Task: estimate the GGA-PBEsol result for Zr2MnVPt4 (Cmmm) (remark: doubtful).
Answer: bulk modulus 189 GPa

Task: estimate the r2SCAN meta-GGA result for CaMgGe (Pnma).
Answer: bulk modulus 52 GPa